Calculations on gaseous SnBrI2⁺ (singlet, cation of: bromodiiodotin) with ωB97X-D3(BJ) yield a Sn-Br internuclear distance of 2.373 Å, a center–ligand internuclear distance R(Sn–I) of 2.541 Å, a θ_Br-Sn-I of 118 degrees and an I–Sn–I angle of 123 degrees.